Simulation summary

1. a-HfO2 with an OH site density of 6.7 sites/nm², HfI4 adsorbed on a full inhibitor layer of acetylacetone (enol) (bound by Hacac + OH* → C5H7O2* + H2O; 3.3 per nm²), less one molecule per cell,, A = 1.19 nm² per cell: r2SCAN+rVV10 (remark: not checked against measurements; includes a rearrangement of the surface; one patch of a glass that a learned potential made) molecular adsorption energy (negative if bound) -1.38 eV
2. gas-phase dissociative electron attachment e⁻ + SeCl(SMe) → Se(SMe)⁻ + Cl: CCSD(T)//ωB97X-D3(BJ) (remark: not checked against measurements) thermochemical threshold energy at 0 K 0.47 eV